Simulation summary

We ran r2SCAN on Tm₀.₅Zn₀.₅O₀.₉₁N₀.₂₃ on top of 4H-SiC (remark: a learned potential made the glass) and found that its density ρ of the insulating film is 7.734 g/cm³ and its ε_inf (insulator) is 4.471.
We ran r2SCAN with HSE06 band edges on a Lu₃Si₅ contact to H-terminated diamond(111) (remark: this method failed its lab check) and found that its Ec − EF at the interface is 4.62 eV and its EF − Ev at the interface is 0.67 eV.
When a ScCu₂Ga contact to SiGe(110) is calculated with r2SCAN with HSE06 band edges (remark: this method failed its lab check), the Ec − EF at the interface is 0.51 eV and the EF − Ev at the interface is 0.53 eV.
When SiC(101̄0) (4H structure) covered by Pb(001) is calculated with r2SCAN+rVV10 with HSE06 band edges, the Ec − EF at the interface is 1.67 eV.
When the SiO₂–Mo₃Ni interface is calculated with r2SCAN (remark: a learned potential made the glass), the gate electrode EWF is 4.161 eV, the workfunction of the detached gate metal is 4.165 eV and the W_sep (unrelaxed) is 1.402 J/m².
When P63/mcm Hf5Si3(10-10) on P63mc GaN(11-20) is calculated with r2SCAN+rVV10 (remark: this method failed a lab check: work of separation), the work of separation (WoS) is 3.11 J/m².
We ran HSE06 on the Si-on-Ga or Si-on-In substitutional defect at the interface of In₀.₅Ga₀.₅P on (001) GaAs (1.56×10¹⁴ per cm²) and found that its relative energy (Ga site in bulk-like GaAs vs. main interface site) is 0.13 eV, its total energy with the impurity replacing Ga in the first atomic layer of In₀.₅Ga₀.₅P minus that with it at the main interface site is 0.13 eV, its total energy with the impurity replacing In in the first atomic layer of In₀.₅Ga₀.₅P minus that with it at the main interface site is 0.00 eV and its relative energy (In site in bulk-like In₀.₅Ga₀.₅P vs. main interface site) is -0.11 eV.
When Se in place of Si at the interface of SiO2 on Si(001), graded model (1.69×10¹⁴ per cm²) is calculated with r2SCAN (remark: another sort of site lies lower; a lone dopant may differ; an idealized interface; this method failed its lab check), the segregation energy from bulk Si is -0.95 eV and the dopant-induced potential step at the SiO₂/Si interface (positive when SiO₂ bands rise relative to Si) is -0.01 eV.
When corundum-type Mg₄Nb₂O₉(0001) on tetragonal ZrO₂(001) is calculated with r2SCAN+rVV10 with HSE06 band edges, the VBO (Mg₄Nb₂O₉ relative to ZrO₂) is 1.39 eV and the CBO (Mg₄Nb₂O₉ relative to ZrO₂) is 0.95 eV.
When Fm-3m ZrO2(111) on P21 Te2O5(10-1) is calculated with r2SCAN+rVV10, the work of separation (WoS) is 1.27 J/m², the closest atomic contact across the interface is 1.90 angstrom and the interface dipole (ID) is -0.56 eV.
We ran HSE06 + SOC on the AlₓGa₁₋ₓN (x = 0.4375)/In₀.₃₁₂₅Al₀.₂₅Ga₀.₄₃₇₅N interface, (101̄0) orientation, at the in-plane lattice constant of GaN (remark: this method failed a lab check: barrier for holes) and found that its VBO (Al₀.₄₃₇₅Ga₀.₅₆₂₅N relative to In₀.₃₁₂₅Al₀.₂₅Ga₀.₄₃₇₅N) is -0.317 eV.
When Pm-3m Ti3InN(111) on P-3m1 ZrSe2(0001) is calculated with r2SCAN+rVV10 (remark: this method failed a lab check: work of separation), the work of separation (WoS) is 1.49 J/m².
When B-terminated TaB₂(0001) (aluminium diboride type) covered by Mg(0001) is calculated with r2SCAN+rVV10, the interfacial cleavage energy is 2.83 J/m², the Wad (capped at 2γ_metal) is 1.33 J/m², the Young–Dupré contact angle is 0 ° and the equilibrium interface separation deq is 1.75 angstrom.
We ran r2SCAN+rVV10 on single-layer ZrSe₃ in contact with 1T-TaSe₂ and found that its Wad (unrelaxed) is 0.286 J/m², its interfacial separation d_int is 3.43 angstrom and its contact work function is 4.835 eV.
We ran r2SCAN+rVV10 on Sc₂Si₂O₇(110) (thortveitite type) covered by In(101) and found that its equilibrium interface separation deq is 2.60 angstrom.
When amorphous Hf0.9Pr0.1O1.95 on GaN is calculated with r2SCAN with hybrid band edges (remark: a learned potential made the glass; 4f levels left out), the valence band offset (VBO, barrier for holes) is 1.007 eV.